Computed values

scalar-relativistic MP2 predicts that a free pair of neutral germanium and tin atoms (lowest state found, impact parameter b = 0, vs. Ecm) (remark: not checked against measurements) has a distance of closest approach (at 1 eV) of 1.870 Å, a distance of closest approach (at 3 eV) of 1.777 Å, a distance of closest approach (at 10 eV) of 1.597 Å, a distance of closest approach (at 30 eV) of 1.375 Å, a distance of closest approach (at 100 eV) of 1.115 Å and a distance of closest approach (at 300 eV) of 0.890 Å. r²SCAN+rVV10 gives the reaction PH3(g) → PH2* + H* (dissociative adsorption) at neighbouring atoms of two dimers in one row (bare Si and bare Si) on bare silicon (001) wafer surface, 2×1 reconstructed (2.36 nm² slab cell) a P-Si distance at the transition state (a bond that the reaction forms) of 2.26 Å, a H-Si distance at the transition state (a bond that the reaction forms) of 1.86 Å, a P-H distance at the transition state (a bond that the reaction breaks) of 1.72 Å and a lower bound on the transition state's imaginary frequency of 936 cm-1. ωB97M-V without VV10//ωB97X-D3(BJ) gives gaseous IrOF (name: fluorooxoiridium) (remark: not checked against measurements) a mean static electronic polarizability of 5.86 Å³. HSE06 predicts that a silicon dangling bond (three carbon neighbors) with added fluorine near the interface between SiO2 and the (11-20) face of 4H-SiC (0.8 Å on the 4H-SiC side of interface 2) (remark: one site in one model; the site was built around H, so may be tight; a lower structure may be missing; not checked against measurements) has a binding energy (positive if bound) relative to a free F atom (charge 0 before and after) of 5.85 eV, a binding energy (positive if bound) relative to a free F atom (Fermi level at the VBM of 4H-SiC) of 4.16 eV, a binding energy (positive if bound) relative to a free F atom (Fermi level at mid-gap of 4H-SiC) of 5.73 eV and a binding energy (positive if bound) relative to a free F atom (Fermi level at the CBM of 4H-SiC) of 5.66 eV. LAK ΔSCF on r²SCAN geometries predicts that an In atom (with a share of the trapped electrons; neighbours O at 2.18, 2.25, 2.32 and 2.45 Å; nearest metal Zn at 2.91 Å; 2.85 Å from the defect) at an O vacancy holding one H (charge -1; as H on metal; the missing O was bonded to 1 In, 1 Ga and 2 Zn; nearest metals Ga at 1.9 Å, Zn at 2.0 Å, Zn at 2.3 Å, In at 2.9 Å and Zn at 3.5 Å) in a-In–Ga–Zn–O with cation ratio In:Ga:Zn = 1:3:6 (remark: not checked against measurements; a learned potential made the glass; it may ionize in a larger cell; metals trap two of the electrons, and in HSE06 such forms are almost never as stable as charge +1; without the cell's charged background, about 0.2 eV higher per unit of positive charge) has a core-level In 3d binding-energy shift (relative to its element's mean in the defect-free film) of -1.00 eV. optB88-vdW//rev-vdW-DF2 predicts that the splitting of adsorbed SiH2I2 into adsorbed SiHI2 and one hydrogen adatom on the silicon-terminated (210) face of HfSi (axis lengths b < c < a) (remark: not checked against measurements; an adsorbate has partly split) has a reaction energy (each species adsorbed separately) of -0.51 eV. one-shot HSE06 on r²SCAN+rVV10 orbitals and geometries gives an isolated AlN(11-20) slab of 3 cation planes built from the P6_3mc wurtzite phase (unpassivated) (remark: this method missed its lab check; the k-mesh can miss a band edge) an ionisation energy (from the bulk band edge, mean of both faces) of 6.54 eV. r²SCAN gives a Zn atom (bonded to 4 O; 2.74 Å from the defect) at interstitial H (charge +1; as a hydroxyl; nearest metals In at 2.6 Å, In at 2.7 Å, Zn at 2.7 Å, Zn at 2.8 Å and Zn at 3.0 Å) in a-In–Ga–Zn–O with cation ratio In:Ga:Zn = 2:1:2 (remark: such values missed their lab check; a learned potential made the glass) a quadrupole coupling C_Q of ⁶⁷Zn of 38.5 MHz and a field-gradient asymmetry η of 0.20. r²SCAN+rVV10 predicts that the reaction MoCl5 → MoCl5* (between the inhibitors) at a full inhibitor layer of 1-hexene (bound by BuCHCH2 → C6H11* + ½ H2; 3.4 per nm²) on bare W(110) (1.48 nm² cell) (remark: not checked against measurements; the inhibitors move aside, over an unknown barrier; the top may be a constrained point on the way into the layer) has a transition-state energy (relative to the separated reactants) of -1.60 eV. harmonic transition-state theory on rev-vdW-DF2 predicts that the reaction Ta(N(CH3)2)5(NH2)* → Ta(N(CH3)2)4(NH2)* + N(CH3)2* on N-terminated ε-TaN(10-11) (remark: this method missed its lab check on barriers) has a log10 of the forward rate constant in s⁻¹ (200 °C) of 10.2, a log10 of the forward rate constant in s⁻¹ (300 °C) of 10.7, a log10 of the forward rate constant in s⁻¹ (400 °C) of 11.0 and a log10 of the backward rate constant in s⁻¹ (300 °C, per site at unit coverages) of -13.9. ωB97M-V/SMD//B3LYP-D4 with no outer waters and a literature proton hydration energy gives the loss of H⁺ and H2O from [Cu(C5H7O2)(H2O)4]⁺ to give [Cu(C5H7O2)(OH)(H2O)2] in water (ligand, in any protonation state: acetylacetonate) (remark: this method missed its lab check; the method's mean absolute error on like measurements is 4.1 log units) a pKa at 25 °C of 7.1 and a standard Gibbs energy of reaction at 25 °C of 40.3 kJ/mol. HSE06 gives an In atom (bonded to 5 O at 2.04 to 2.40 Å; 6.6 Å into the amorphous InGaZn4O7 from the interface) in a stack of a-Al2O3/a-InGaZn4O7 stack (remark: one small model of the interface) an intrinsic-atomic-orbital (IAO) charge of In (ground state) of 1.08 e.